Simulation summary

compound & symmetry & system & functional & remark & result \\
\hline
cubic Ba$_2$YHfO$_6$ & Fm$\bar{3}$m, No. 225 & - & PBEsol & - & electronic density of states near the Fermi level (within about 0.4 eV) 0.802 states/eV per atom \\
SnSb2Te4 & R-3m & Hf substituting for Sn, 1 in 4 & rVV10 & doubtful & ΔE$_{sub}$ 0.01 eV \\